Computed values

formula	case	theory	remark	result
α-cristobalite SiO2(101) with 4.9 F per nm²	etch step (*O)3SiF + HF(g) + HF(g) → (*O)2SiF2 + *OH + HF(g) (HF breaking the Si-O back bond, with a second HF as the proton's relay), 1.63 nm² cell	rev-vdW-DF2//r²SCAN+rVV10	not checked against measurements; a better way to the gas may need less	energy required to desorb the volatile reaction product 0.31 eV
an isolated pair of neutral Ca and Zr atoms	lowest electronic state found, classical scattering by the repulsive part of the potential, by centre-of-mass energy	scalar-relativistic CCSD(T)	not checked against measurements; less sure, as one determinant describes the pair poorly	momentum transfer cross-section σ_mt at a collision energy of 100 eV 4.21 Å²; momentum transfer cross-section σ_mt at a collision energy of 300 eV 2.52 Å²; momentum transfer cross-section σ_mt at a collision energy of 1000 eV 1.29 Å²
Pca2_1 ZrO2 (100) slab in vacuum (2 cation layers)	polar axis c, with 2 H2O taken up on each face per 26 Å² cell	LDA on r²SCAN+rVV10 geometries	the same calculation in r2SCAN+rVV10 missed its lab check	E_surf (mean of both faces, relative to the crystal and free H2O at 0 K) -0.48 J/m²
layered hexagonal (held flat) GaN with Y on 33.3% of the cation sites	clamped to the wurtzite phase's (0001) plane at +1% biaxial strain, one quasi-random Ga32Y16N48 cell	HSE06 on r²SCAN+rVV10 geometries	not checked against measurements	total energy relative to the wurtzite-structure film 291.1 meV per formula unit
gallium arsenide	oxygen-for-arsenic substitution, charge -1, O relaxed off the site, no free-carrier scattering, 1e20 defects/cm³	r²SCAN + T-matrix and Boltzmann transport	this method missed its lab check on dopants that give free carriers; the defect's scattering is probably a little low; rough, as a distortion around the defect is nearly unstable	average phonon-defect scattering rate at 0.5 THz due to force-constant changes only 1.1 ns⁻¹; average phonon-defect scattering rate at 1 THz due to force-constant changes only 140 ns⁻¹; average phonon-defect scattering rate at 1.5 THz due to force-constant changes only 43 ns⁻¹; average phonon-defect scattering rate at 2 THz due to force-constant changes only 65 ns⁻¹; average phonon-defect scattering rate at 3 THz due to force-constant changes only 100 ns⁻¹; average phonon-defect scattering rate at 4 THz due to force-constant changes only 77 ns⁻¹
bare TiN(100)	reaction [CH3S]* + Ru(tmm)(CO)3 → [CH3S]Ru(tmm)(CO)2* + CO (Ru(tmm)(CO)3 = tricarbonyl(trimethylenemethane)ruthenium) at a full inhibitor layer of methanethiol (bound by MeSH → CH3S* + ½ H2; 6.2 per nm²), 1.78 nm² cell	optB88-vdW//r²SCAN+rVV10	not checked against measurements	reaction energy between isolated reactants and isolated products 0.96 eV
surface reaction HCOOH_ads → HCO_ads + OH_ads over Ir(111)	-	r²SCAN+rVV10//rev-vdW-DF2	not checked against measurements	energy change of the surface reaction, each species adsorbed on its own 0.00 eV
the reaction HCOOH* → HCO* + OH* on Rh(111) precovered with 6.0 Cl per nm²	1.01 nm² cell	rev-vdW-DF2	the barrier may be too high, as the path starts above the reactants' lowest state	C-O bond length in the transition state (breaking bond) 2.10 Å; rigid-slab imaginary frequency at the first-order saddle point, given as a positive number 188 cm⁻¹; q_ads(TS), net Bader charge -0.50 e; zero-point vibrational energy correction to the forward reaction barrier -0.08 eV